formula  symmetry  system  method  electron work function [eV]
NiCo4Sc5 (1 0 0) surface  P4/mmm  Co2Ni (out of Co4Ni) termination above 5 Sc  r2SCAN  3.9
Al4AuScGe2 (10-11) surface  R-3m  Sc termination above Al  r2SCAN  3.5
CsCl-type ZnYb (1 0 0) surface  -  Zn termination above Yb  r2SCAN  4.0
Cr4La3SrO12 (1 1 -1) surface  Cm  0.5 O (out of 2 O) termination above SrLa  r2SCAN  3.0
orthorhombic VCaO3 (0 1 0) surface  Pnma  O termination above V  r2SCAN  4.4
ErMg2  P63/mmc  (10-10) surface, ending in half a plane of Mg over 2 Mg and Er2Mg  r2SCAN  3.6
L21 InZrAu2 (1 1 0) surface  -  InZrAu2 termination above InZrAu2  r2SCAN  4.6
Ti2HfC2 (10-11) surface  R-3m  half a plane of Hf termination above Ti  r2SCAN  3.1